First-principles data

crystal; case; theory; remark; mean anion travel with respect to the cation sublattice [Å]; average effective charge carried by an anion during switching [e]
non-centrosymmetric orthorhombic Pca21 ZrO2 co-substituted with N on 3.12% of the anion positions and F on 3.12% of the anion positions; stress-free, Zr32O60N2F2 cell, uniform polarization reversal with the polar and spacer layers swapping roles; r2SCAN+rVV10; -; 0.558; -1.95
polar orthorhombic (Pca21) HfO2 with Y on 12.5% of the cation sites, Ti on 6.25% of the cation sites and compensating vacancies on 3.12% of the O sites; stress-free, one quasi-random Hf26Y4Ti2O62 cell, uniform polarization reversal with the polar and spacer layers swapping roles; r2SCAN+rVV10; the polar phase is strongly distorted; 0.447; -1.95
polar orthorhombic (Pca21) Hf0.5Zr0.5O2 with Sc on 12.5% of the cation sites and compensating vacancies on 3.12% of the O sites; (111) film at 0% biaxial strain, one quasi-random Hf14Zr14Sc4O62 cell, uniform polarization reversal through the tetragonal structure; r2SCAN+rVV10; -; 0.457; -1.96
arsenic-substituted Al0.67Sc0.33N in the wurtzite structure at an anion-site concentration of 2.08%; stress-free, one quasi-random Al32Sc16N47As cell, uniform polarization reversal through the layered hexagonal structure; r2SCAN+rVV10; -; 1.036; -3.01
polar orthorhombic (Pca21) ZrO2 with Si on 3.12% of the cation sites and Ce on 3.12% of the cation sites; stress-free, one quasi-random Zr30SiCeO64 cell, uniform polarization reversal through the tetragonal structure; r2SCAN+rVV10; -; 0.442; -1.96
polar orthorhombic (Pca21) Hf0.5Zr0.5O2 with Y on 6.25% of the cation sites and Ta on 6.25% of the cation sites; (001) film at -2% biaxial strain, one quasi-random Hf14Zr14Y2Ta2O64 cell, uniform polarization reversal through the tetragonal structure; r2SCAN+rVV10; -; 0.596; -2.04
polar orthorhombic (Pca21) ZrO2 with Sc on 6.25% of the cation sites and V on 6.25% of the cation sites; stress-free, one quasi-random Zr28Sc2V2O64 cell, uniform polarization reversal with the polar and spacer layers swapping roles; r2SCAN+rVV10; -; 0.460; -1.94
polar orthorhombic (Pca21) ZrO2 with Zn on 3.12% of the cation sites and Mo on 3.12% of the cation sites; stress-free, one quasi-random Zr30ZnMoO64 cell, uniform polarization reversal through the tetragonal structure; r2SCAN+rVV10; -; 0.560; -1.98
polar orthorhombic (Pca21) HfO2 with Sr on 6.25% of the cation sites and W on 6.25% of the cation sites; stress-free, one quasi-random Hf28Sr2W2O64 cell, uniform polarization reversal with oxygen crossing the cation planes, through Pbcm; r2SCAN+rVV10; -; 0.709; -2.03
Mg and Si co-doped wurtzite GaN (16.7% and 16.7% of cation sites, respectively); (0001) film at 0% biaxial strain, one quasi-random Ga32Mg8Si8N48 cell, uniform polarization reversal through the layered hexagonal structure; r2SCAN+rVV10; -; 1.250; -2.99
Zn and Si co-doped wurtzite Al0.67Sc0.33N (2.08% and 2.08% of cation sites, respectively); stress-free, one quasi-random Al30Sc16SiZnN48 cell, uniform polarization reversal through the layered hexagonal structure; r2SCAN+rVV10; -; 1.059; -3.02
HfO2 (polar orthorhombic Pca2₁) doped with Mg on 6.25% of the cation sublattice and charge-balanced by vacancies on 3.12% of O sites; (111) film at -2% biaxial strain, one quasi-random Hf30Mg2O62 cell, uniform polarization reversal through the tetragonal structure; r2SCAN+rVV10; the tetragonal structure is distorted; 0.512; -1.96